Simulation summary

* LaAu4Cd2 (No. 139): r2SCAN interband ε2 (0.5 eV) 58, interband ε2 (0.75 eV) 38, interband ε2 (1 eV) 26, interband ε2 (1.25 eV) 24, interband ε2 (1.5 eV) 25, interband ε2 (2 eV) 22
* TaRhIrGa (I-4m2): r2SCAN interband ε2 (0.5 eV) 40, interband ε2 (0.75 eV) 31, interband ε2 (1 eV) 24, interband ε2 (1.25 eV) 27, interband ε2 (1.5 eV) 23, interband ε2 (2 eV) 22
* Ca2ZrTiAs4 (No. 10): r2SCAN interband ε2 (0.5 eV) 3.0, interband ε2 (0.75 eV) 9.3, interband ε2 (1 eV) 22, interband ε2 (1.25 eV) 22, interband ε2 (1.5 eV) 18, interband ε2 (2 eV) 8.7
* Ti2TaPd8 (No. 12): r2SCAN interband ε2 (0.5 eV) 53, interband ε2 (0.75 eV) 48, interband ε2 (1 eV) 34, interband ε2 (1.25 eV) 28, interband ε2 (1.5 eV) 26, interband ε2 (2 eV) 28
* Y4AuC2S (No. 187): r2SCAN interband ε2 (3 eV) 9.0, interband ε2 (5 eV) 5.3
* Hf3Ru2Au (No. 123): r2SCAN interband ε2 (3 eV) 12, interband ε2 (5 eV) 12
* Zr2Cu3Ga (No. 69): r2SCAN interband ε2 (3 eV) 12, interband ε2 (5 eV) 9.3
* Ba2MgAu4Ga3 (No. 115): r2SCAN interband ε2 (0.5 eV) 58, interband ε2 (0.75 eV) 33, interband ε2 (1 eV) 34, interband ε2 (1.25 eV) 27, interband ε2 (1.5 eV) 23, interband ε2 (2 eV) 19
* Pd2Ag2Ga7 (No. 12): r2SCAN interband ε2 (3 eV) 14, interband ε2 (5 eV) 5.8
* YNiRh2Ga4 (No. 166): r2SCAN interband ε2 (3 eV) 11, interband ε2 (5 eV) 7.5
* LaScAu4Al2 (No. 166): r2SCAN interband ε2 (3 eV) 9.2, interband ε2 (5 eV) 8.4
* La2PtZn5 (No. 63): r2SCAN interband ε2 (0.5 eV) 102, interband ε2 (0.75 eV) 76, interband ε2 (1 eV) 57, interband ε2 (1.25 eV) 40, interband ε2 (1.5 eV) 28, interband ε2 (2 eV) 15
* ScPdSn (No. 189): r2SCAN interband ε2 (3 eV) 16, interband ε2 (5 eV) 8.5
* Yb2Tl (No. 62): r2SCAN interband ε2 (3 eV) 8.3, interband ε2 (5 eV) 4.4
* Ca2NiPtZn (Imm2): r2SCAN interband ε2 (0.5 eV) 34, interband ε2 (0.75 eV) 30, interband ε2 (1 eV) 18, interband ε2 (1.25 eV) 19, interband ε2 (1.5 eV) 17, interband ε2 (2 eV) 12
* Sc4Pd2CuAl (No. 166): r2SCAN interband ε2 (0.5 eV) 133, interband ε2 (0.75 eV) 48, interband ε2 (1 eV) 18, interband ε2 (1.25 eV) 10, interband ε2 (1.5 eV) 7.8, interband ε2 (2 eV) 8.4
* La6Ge2Te3S (No. 12): r²SCAN+rVV10 interband ε2 (0.5 eV) 6.6, interband ε2 (0.75 eV) 3.5, interband ε2 (1 eV) 3.4, interband ε2 (1.25 eV) 7.4, interband ε2 (1.5 eV) 8.9, interband ε2 (2 eV) 6.4
* SrAl2Si2 (No. 164): r2SCAN interband ε2 (3 eV) 25, interband ε2 (5 eV) 11
* YSc2Rh4Zn (No. 166): r2SCAN interband ε2 (3 eV) 12, interband ε2 (5 eV) 13
* Au4GaSn (No. 36): r2SCAN interband ε2 (0.5 eV) 147, interband ε2 (0.75 eV) 100, interband ε2 (1 eV) 69, interband ε2 (1.25 eV) 45, interband ε2 (1.5 eV) 31, interband ε2 (2 eV) 17
* Nb3Rh4In (No. 51): r2SCAN interband ε2 (3 eV) 22, interband ε2 (5 eV) 12
* Ir3ZnGa2 (No. 123): r2SCAN interband ε2 (3 eV) 13, interband ε2 (5 eV) 6.5
* La2Pd4GaSb3 (No. 115): r2SCAN interband ε2 (0.5 eV) 46, interband ε2 (0.75 eV) 29, interband ε2 (1 eV) 21, interband ε2 (1.25 eV) 14, interband ε2 (1.5 eV) 14, interband ε2 (2 eV) 13
* La4As3O4 (No. 38): r2SCAN interband ε2 (3 eV) 4.9, interband ε2 (5 eV) 5.4